crystal; case; theory; remark; in-plane lattice parameter a constrained to the monolayer value [Å]; dipole potential step (upper vacuum relative to lower vacuum) [mV]; perpendicular 2D polarization P⊥ (positive from bottom to top) [pC/m]
MoS2, 6 layers, AbA/CaC/BcB/CaC/AbA/BcB stacking; atomic planes listed from the bottom, A/B/C for anions and a/b/c for cations; DFT-LDA; not checked against measurements; 3.120; -83.2; -0.737